formula	space group	system	functional	remark	result
zirconium(IV) telluride	-	free-standing 2D crystal	DFT (LDA)	-	density of states within about 0.2 eV of the Fermi level 0.313 states/eV per atom
Al1 C1 Ni3	Pm$\bar{3}$m	keeping the MgCNi$_{3}$ lattice	TPSS	-	density of states within about 0.2 eV of the Fermi level 0.435 states/eV per atom; largest spin moment on one atom 0.000 μB
Mg1 Mn1 O3	Pm$\bar{3}$m	-	DFT (PBE)	doubtful	density of states within about 0.2 eV of the Fermi level 0.169 states/eV per atom; spin polarisation near the Fermi level 94.25 %
Cu3Au-type Pt$_{3}$Zn	-	-	WC+SOC	-	density of states within about 0.2 eV of the Fermi level 0.899 states/eV per atom; mean Fermi velocity 3.682 10⁵ m/s
C2 Mo1 Ta1	P4/mmm	-	DFT (PBEsol)	-	density of states within about 0.2 eV of the Fermi level 0.444 states/eV per atom; mean Fermi velocity 7.099 10⁵ m/s; shear modulus (Hill average) 200.3 GPa; Young's modulus (Hill average) 504.7 GPa; elastic constant C11 606.5 GPa; elastic constant C12 287.4 GPa
N5 Nb4 Ta1	Cm	-2% strain applied along the [001] axis	DFT (r2SCAN)	-	density of states within about 0.2 eV of the Fermi level 0.075 states/eV per atom; energy relative to the unstrained cell 9.122 meV/atom; uniaxial stress, positive in tension -13.33 GPa
Pb2 S2 Se1 Zn1	P$\bar{3}$m1	-	WC	doubtful	density of states within about 0.2 eV of the Fermi level 0.029 states/eV per atom
C1 Si3	P$\bar{4}$m2	-	BLYP	-	density of states within about 0.2 eV of the Fermi level 0.107 states/eV per atom
Ge1 Si1 Sn1	C2/m	(001) plane strained biaxially by +0.5%	DFT (PBEsol)	-	density of states within about 0.2 eV of the Fermi level 0.084 states/eV per atom; energy relative to the unstrained cell 0.391 meV/atom; mean in-plane stress, positive in tension 0.591 GPa
C1 Nb1 Si1 W1	R3m	(0001) plane strained biaxially by +1.2%	DFT (PBE)	-	density of states within about 0.2 eV of the Fermi level 0.760 states/eV per atom; mean Fermi velocity 3.899 10⁵ m/s; energy relative to the unstrained cell 2.307 meV/atom; mean in-plane stress, positive in tension 2.305 GPa
ZrWN2	P-6m2	at 4 GPa	SCAN	-	density of states within about 0.2 eV of the Fermi level 0.170 states/eV per atom; mean Fermi velocity 2.868 10⁵ m/s
As1 Ga1 La1	I$\bar{4}$m2	(100) plane strained biaxially by -3%	PBE+D3(BJ)	-	density of states within about 0.2 eV of the Fermi level 0.318 states/eV per atom; energy relative to the unstrained cell 12.16 meV/atom; mean in-plane stress, positive in tension -2.825 GPa
Cd1 In1 Se1 Te1	P4/mmm	+1.5% strain applied along the [110] axis	PBE+rVV10L	-	density of states within about 0.2 eV of the Fermi level 0.223 states/eV per atom; mean Fermi velocity 11.46 10⁵ m/s
dicobalt arsenide	P4/nmm	keeping the Cu$_{2}$As lattice	DFT (PBEsol)	-	density of states within about 0.2 eV of the Fermi level 1.482 states/eV per atom; spin polarisation near the Fermi level -76.67 %; largest spin moment on one atom 1.139 μB
Co1 Cu1 Rh1 Ta1	Pmmm	7.5 GPa	WC	-	density of states within about 0.2 eV of the Fermi level 0.180 states/eV per atom; mean Fermi velocity 4.568 10⁵ m/s
Al1 C1 Nb1 Ti1	P$\bar{3}$m1	-	DFT (PBEsol)	-	density of states within about 0.2 eV of the Fermi level 0.303 states/eV per atom
titanium monosilicide	Cmmm	(001) plane strained biaxially by -1%	DFT (PBE)	-	density of states within about 0.2 eV of the Fermi level 0.553 states/eV per atom; energy relative to the unstrained cell 1.941 meV/atom; mean in-plane stress, positive in tension -1.954 GPa
Co1 Fe2 Mn1	Pmmm	-0.75% strain applied along the [100] axis	DFT (PBE)	doubtful	density of states within about 0.2 eV of the Fermi level 0.942 states/eV per atom
C5 Si4 Ta1	P3m1	-	DFT (r2SCAN)	-	density of states within about 0.2 eV of the Fermi level 0.256 states/eV per atom
Cl1 Mn2 P1	P3m1	-	DFT (LDA)	doubtful	density of states within about 0.2 eV of the Fermi level 0.426 states/eV per atom; spin polarisation near the Fermi level -22.95 %
Ag1 In1	P3m1	-	DFT (LDA)	doubtful	density of states within about 0.2 eV of the Fermi level 0.329 states/eV per atom
WSiC2	R3m	-	revTPSS	-	density of states within about 0.2 eV of the Fermi level 0.396 states/eV per atom; mean Fermi velocity 3.357 10⁵ m/s
O4 Ti1 V1	Imm2	-	r2SCAN+D3(BJ)-ATM	-	density of states within about 0.2 eV of the Fermi level 0.198 states/eV per atom; spin polarisation near the Fermi level 99.99 %; largest spin moment on one atom 0.833 μB
C1 N1 Nb2	Pmm2	(100) plane strained biaxially by +2%	DFT (PBEsol)	-	density of states within about 0.2 eV of the Fermi level 0.585 states/eV per atom; mean Fermi velocity 3.470 10⁵ m/s